Calculated properties

Calculations on C diffusing along the (11-21)[1-100] STGB of hcp Ru with RPBE (remark: the same calculation in r2SCAN missed its lab check) yield an activation energy Q for diffusion parallel to [1-100], incl. any defect formation of 1.04 eV, an activation energy Q for diffusion parallel to [11-2-6], incl. any defect formation of 1.04 eV, an activation energy in the easiest direction minus the bulk value of -0.35 eV and a Qgb − Qv + E_seg (minimum over directions, E_seg < 0 for segregation) of -0.65 eV.

With PBEsol, we obtain for F diffusion along the Mo(110)/Ti-terminated TiN(111) coincidence interface (commensurate 14:13 interface supercell, rotated 0.8°, TiN strained 0.2%/-2.7%) (remark: the same calculation in r2SCAN missed its lab check; an idealized interface) an activation energy Q for diffusion parallel to [-111], incl. any defect formation of 1.36 eV, an activation energy Q for diffusion parallel to [1-12], incl. any defect formation of 1.36 eV, an activation energy in the easiest direction minus the bulk value of 0.70 eV and a Qgb − Qv + E_seg (minimum over directions, E_seg < 0 for segregation) of -2.12 eV.

Calculations on Ga diffusion along the coincidence interface of Cu(111) with β-Si3N4(0001) (matched at 9:1 surface cells, rotated by 0°, Si3N4 strained by -0.3% and -0.3%) with PBEsol (remark: the same calculation in r2SCAN missed its lab check; an idealized interface) yield an activation energy Q for diffusion parallel to [-101], incl. any defect formation of 1.82 eV, an activation energy Q for diffusion parallel to [1-21], incl. any defect formation of 1.82 eV, an activation energy in the easiest direction minus the bulk value of -0.15 eV and a Qgb − Qv + E_seg (minimum over directions, E_seg < 0 for segregation) of -0.33 eV.

With PBEsol, we obtain for Ti diffusion along a Σ9 symmetric tilt grain boundary in bcc Mo with (114) boundary plane and [1-10] tilt axis (remark: the same calculation in r2SCAN missed its lab check) an activation energy Q for diffusion parallel to [1-10], incl. any defect formation of 2.52 eV, an activation energy Q for diffusion parallel to [22-1], incl. any defect formation of 2.95 eV, an activation energy in the easiest direction minus the bulk value of -1.86 eV and a Qgb − Qv + E_seg (minimum over directions, E_seg < 0 for segregation) of -2.07 eV.

Calculations on B diffusion along the Rh(111)/N-terminated TiN(111) coincidence interface (commensurate 16:13 interface supercell, rotated 13.9°, TiN strained -0.4%/-0.4%) with r2SCAN (remark: this method missed its lab check; an idealized interface) yield an activation energy Q for diffusion parallel to [-101], incl. any defect formation of 1.24 eV, an activation energy Q for diffusion parallel to [1-21], incl. any defect formation of 1.24 eV, an activation energy in the easiest direction minus the bulk value of -0.92 eV and a Qgb − Qv + E_seg (minimum over directions, E_seg < 0 for segregation) of -1.08 eV.

With PBEsol, we obtain for B diffusion along the Σ7 (321)[-111] symmetric tilt grain boundary in fcc Rh (remark: the same calculation in r2SCAN missed its lab check) an activation energy Q for diffusion parallel to [-111], incl. any defect formation of 1.31 eV, an activation energy Q for diffusion parallel to [1-45], incl. any defect formation of 1.96 eV, an activation energy in the easiest direction minus the bulk value of -1.00 eV and a Qgb − Qv + E_seg (minimum over directions, E_seg < 0 for segregation) of -2.29 eV.

Calculations on C diffusion along the Cu(111)/Ti(0001) coincidence interface (near-coincidence match 4:3, rotated through 30°, Ti layer strained in plane by -0.6% and -0.6%) with RPBE (remark: the same calculation in r2SCAN missed its lab check; an idealized interface; the defect probably lies lower away from the interface) yield an activation energy Q for diffusion parallel to [-101], incl. any defect formation of 0.33 eV, an activation energy Q for diffusion parallel to [1-21], incl. any defect formation of 0.33 eV, an activation energy in the easiest direction minus the bulk value of -0.73 eV and a Qgb − Qv + E_seg (minimum over directions, E_seg < 0 for segregation) of -2.88 eV.

With RPBE, we obtain for Cl diffusion along the coherent interface of Rh(111) with Ru(0001) (near-coincidence match 1:1, rotated through 0°, Ru layer strained in plane by -0.6% and -0.6%) (remark: the same calculation in r2SCAN missed its lab check; an idealized interface) an activation energy Q for diffusion parallel to [-101], incl. any defect formation of 2.52 eV, an activation energy Q for diffusion parallel to [1-21], incl. any defect formation of 2.52 eV, an activation energy in the easiest direction minus the bulk value of -0.07 eV and a Qgb − Qv + E_seg (minimum over directions, E_seg < 0 for segregation) of -0.20 eV.

Calculations on C diffusion along the Σ27 (115)[1-10] symmetric tilt grain boundary in fcc Cu with r2SCAN (remark: this method missed its lab check) yield an activation energy Q for diffusion parallel to [1-10], incl. any defect formation of 0.40 eV, an activation energy Q for diffusion parallel to [55-2], incl. any defect formation of 1.50 eV, an activation energy in the easiest direction minus the bulk value of -0.76 eV and a Qgb − Qv + E_seg (minimum over directions, E_seg < 0 for segregation) of -1.31 eV.

With r2SCAN, we obtain for B migration in bulk Ir (remark: this method missed its lab check) an activation energy for diffusion (including any defect formation energy) of 2.40 eV.

Calculations on H diffusion along the coincidence interface of Ru(0001) with N-terminated WC-type TaN(0001) (commensurate 16:13 interface supercell, rotated 13.9°, TaN strained 2.2%/2.2%) with RPBE (remark: the same calculation in r2SCAN missed its lab check; an idealized interface) yield an activation energy Q for diffusion parallel to [2-1-10], incl. any defect formation of 0.65 eV, an activation energy Q for diffusion parallel to [01-10], incl. any defect formation of 0.65 eV, an activation energy in the easiest direction minus the bulk value of 0.15 eV and a Qgb − Qv + E_seg (minimum over directions, E_seg < 0 for segregation) of 0.16 eV.

Calculations on interphase-boundary diffusion of N along coincidence-matched Rh(111)/β-Si₃N₄(0001) (commensurate 25:3 interface supercell, rotated 30°, Si₃N₄ strained 2%/2%) with r2SCAN (remark: this method missed its lab check; an idealized interface) yield an activation energy Q for diffusion parallel to [-101], incl. any defect formation of 1.52 eV, an activation energy Q for diffusion parallel to [1-21], incl. any defect formation of 1.52 eV, an activation energy in the easiest direction minus the bulk value of 0.28 eV and a Qgb − Qv + E_seg (minimum over directions, E_seg < 0 for segregation) of -1.16 eV.